DFT results

Compound; Symmetry; Functional; Result; measured
zinc-blende BP; F-43m; r2SCAN; theoretical bandgap energy 1.40 eV; band gap = 2.0 eV (zinc blende)
tetragonal CsAuBr3 perovskite; I4/mmm; PBEsol; "elastic tensor component C33 32.49 GPa; elastic tensor component C44 4.39 GPa; Hill-averaged Poisson ratio 0.319; longitudinal wave velocity of the polycrystalline aggregate 2.135 km s⁻¹; transverse sound velocity vt of the polycrystalline aggregate 1.100 km s⁻¹; Debye characteristic temperature from elastic data 114.4 K"; -